{"compound": "Pd2Si", "space_group": "P-62m, No. 189", "system": "0.2 at.% excess Pd", "method": "r2SCAN + dilute-defect thermodynamics", "remark": "this method missed its lab check on diffusion in compounds; the crystal distorts easily, so it may depend on the cell", "c-axis effective activation energy for diffusion mediated by Pd vacancies at 300 °C, E_f + Em [eV]": 2.21, "c-axis effective activation energy for diffusion mediated by Si vacancies at 300 °C, E_f + Em [eV]": 0.43, "Ea,eff for Pd_i-mediated diffusion along [001] at 300 °C (formation + migration) [eV]": 1.55, "Ea,eff for Si_i-mediated diffusion along [001] at 300 °C (formation + migration) [eV]": 1.56}